Computed values

We ran PBE0 on BaAg2GeS4 (I-42m) and found that its computed bandgap is 2.0 eV. When it is measured, the band gap is 2.02 eV (tetragonal).
We ran DD-RSH-CAM on RbBrCl2 (P63/mmc) and found that its computed maximum gap around the Fermi energy is 6.170 eV and its computed occupied-unoccupied gap is 6.170 eV.
When a neutral S vacancy (site 3 of 3) in TiSn3S4Te4 (Cm) (24-atom cell, from the pure elements) is calculated with rev-vdW-DF2 (remark: doubtful: it includes the strain energy of another functional's geometry), the formation energy E_f is 0.4 eV.
We ran HSE06+D3(BJ) on Cu-site Pt (PtCu) in CuC2N3 (Cmcm) (1 in every 6 substituted) and found that its computed maximum gap around the Fermi energy is 1.494 eV and its computed occupied-unoccupied gap is 0.000 eV.
We ran LAK on a (11-20)-oriented SrAuP surface (P63/mmc) (film thickness 4.3 Å) and found that its electron affinity is 2.7 eV.
We ran PET-OMat-S (machine-learned potential) on RhCu5Al6 (Cmmm) and found that its bulk modulus K is 129 GPa.
When a neutral Co-on-V antisite in VMnFeCo (F-43m) (32-atom cell, from the pure elements) is calculated with PET-OMat-S (machine-learned potential), the formation energy E_f is 0.3 eV.
When Ca-site Na (NaCa) (next to 12 Al and 4 Ca) in Ca3YAl8 (P3m1) (1 in every 9 substituted) is calculated with r²SCAN, the N(E) within ~0.4 eV of E_F is 0.471 states/eV per atom.
We ran HSE on SiGe3O8 (P-4) and found that its computed bandgap is 6.2 eV.
When SrInSn4 (Immm) is calculated with HSE (remark: doubtful: it includes the strain energy of another functional's geometry), the enthalpy of formation is -0.2 eV/atom.
When La2NiZn3 (Pmm2) is calculated with HSE, the N(E) within ~0.4 eV of E_F is 0.651 states/eV per atom.
We ran OFR2 on LaYLu2O6 (Pmn21) and found that its onset of the high-absorption region (α ≥ 10/μm) is 4.710 eV, its optical reflectance for 589 nm light is 14.44 %, its refractive index at 589 nm is 2.225, its imaginary refractive index (589 nm) is 0.000, its refractive index at 193 nm is 2.776 and its imaginary refractive index (193 nm) is 1.001.